DFT results

At the r2SCAN meta-GGA level, NbSiC2 (P3m1, trigonal) (biaxially strained by -1% in the (0001) plane) shows a density of states N(E) averaged over approximately EF ± 0.2 eV of 0.357 states/eV per atom, an E_strained − E_unstrained of 3.115 meV atom⁻¹ and an average in-plane stress (σxx + σyy)/2 (tensile > 0) of -3.895 GPa. At the r2SCAN meta-GGA level, thorium platinum silicide (ThPt2Si2) (I4/mmm, tetragonal) (biaxially strained by -1.2% in the (100) plane) shows a length of lattice vector c of 9.787 Å, a mass density of 12.70 g/cm^3, a ⟨dNN⟩ of 2.572 Å, a shortest Th–X distance (X in the first shell) of 3.207 Å, a d_max from Th to its first coordination shell of 3.279 Å and a strain along the (100) plane normal of 1.214 %.